Y<sub>3</sub>CBr<sub>5</sub> (P-1) by r²SCAN+rVV10 -> hull distance 0.0 meV/atom, cohesive energy of the solid 4.94 eV/atom, crystallographic density D<sub>x</sub> 4.55 g/cm3
yttrium gallium germanide (YGa<sub>2</sub>Ge<sub>2</sub>) (P-3m1) by r2SCAN -> interband ε<sub>2</sub> at 3 eV 19, interband ε<sub>2</sub> at 5 eV 8.6
barium titanium vanadium oxide (Ba<sub>2</sub>TiVO<sub>6</sub>) (I4/mmm) by HSE06 -> calculated smallest direct band-gap energy E<sub>g</sub>,dir 2.03 eV
WMo3B4 (Amm2) by r2SCAN -> 44 component of the elastic stiffness tensor in Voigt notation 231 GPa, 55 component of the elastic stiffness tensor in Voigt notation 217 GPa, 66 component of the elastic stiffness tensor in Voigt notation 253 GPa